Computed values

As measured, unstrained SeO2 (downeyite, P42/mbc) has a density of 4.161 g/cm³ (X-ray). As measured, unstrained SeO2 (tetragonal, P42/mbc) has a = 8.364, c = 5.064 Å. We ran r2SCAN+D3(BJ) on alpha-selenium(IV) oxide ((001) plane strained biaxially by -3%) and found that its lattice constant a is 8.079 Å, its lattice constant c is 5.089 Å, its density is 4.438 g/cm³, its mean distance to the nearest neighbour is 1.688 Å, its shortest distance from Se to its first shell of neighbours is 1.631 Å and its longest distance from Se to its first shell of neighbours is 1.804 Å.

Experiment gives unstrained ZrN (B1, Fm-3m) a density of 7.3 g/cm³ (X-ray). When ZrN (zirconium mononitride) (No. 189) ((0001) plane strained biaxially by +2.4%) is calculated with r2SCAN, the lattice constant a is 5.607 Å, the lattice constant c is 3.015 Å, the density is 6.387 g/cm³, the mean distance to the nearest neighbour is 2.245 Å, the shortest distance from Zr to its first shell of neighbours is 2.225 Å and the longest distance from Zr to its first shell of neighbours is 2.286 Å.

We ran r2SCAN on Ni3Ca2P4 (No. 115) and found that its lattice constant a is 3.881 Å, its lattice constant c is 9.145 Å, its density is 4.582 g/cm³ and its mean distance to the nearest neighbour is 2.401 Å.

We ran HSE06 on CoZn2MnSe4 (No. 111) (-0.75% [001] uniaxial strain) and found that its lattice constant a is 5.806 Å, its lattice constant c is 5.740 Å, its density is 4.810 g/cm³, its mean distance to the nearest neighbour is 2.516 Å, its shortest distance from Se to its first shell of neighbours is 2.506 Å and its longest distance from Se to its first shell of neighbours is 2.545 Å.

When W4SeTe7 (No. 8) (+0.8% [001] uniaxial strain) is calculated with r2SCAN+rVV10, the lattice constant a is 28.87 Å, the lattice constant b is 3.503 Å, the lattice constant c is 6.123 Å, the density is 9.371 g/cm³, the mean distance to the nearest neighbour is 2.677 Å and the shortest distance from Te to its first shell of neighbours is 2.716 Å.

We ran r2SCAN on Cu2RbCs3As2 (No. 6) and found that its lattice constant a is 6.405 Å, its lattice constant b is 6.392 Å, its lattice constant c is 7.141 Å, its density is 4.630 g/cm³, its mean distance to the nearest neighbour is 2.966 Å and its β of the conventional cell is 111.0 °.

In the lab, SnSrF6 (Fm-3m) shows a = 8.594 Å (ordered ReO3 type, cubic, form listed for 953 K and below). When SnSrF6 (No. 225) is calculated with HSE06, the lattice constant a is 8.781 Å, the density is 3.142 g/cm³ and the mean distance to the nearest neighbour is 2.029 Å.

When MgNaAsO4 (No. 82) is calculated with HSE06, the lattice constant a is 5.248 Å, the lattice constant c is 7.806 Å, the density is 2.877 g/cm³ and the mean distance to the nearest neighbour is 1.825 Å.

We ran HSE06 on AlIn3P3Sb (No. 25) ((100) plane strained biaxially by +3%) and found that its lattice constant a is 4.153 Å, its lattice constant b is 8.630 Å, its lattice constant c is 6.146 Å, its density is 4.418 g/cm³, its mean distance to the nearest neighbour is 2.542 Å and its shortest distance from In to its first shell of neighbours is 2.583 Å.

When Ru5MoSi4 (No. 123) is calculated with r2SCAN, the lattice constant a is 2.885 Å, the lattice constant c is 15.36 Å, the density is 9.273 g/cm³ and the mean distance to the nearest neighbour is 2.501 Å.

We ran r2SCAN on InSc2YN4 (No. 139) and found that its lattice constant a is 4.673 Å, its lattice constant c is 9.267 Å, its density is 5.737 g/cm³ and its mean distance to the nearest neighbour is 2.314 Å.

When Al2MgSe4 (No. 111) is calculated with r2SCAN, the lattice constant a is 5.460 Å, the lattice constant c is 5.924 Å, the density is 3.707 g/cm³ and the mean distance to the nearest neighbour is 2.432 Å.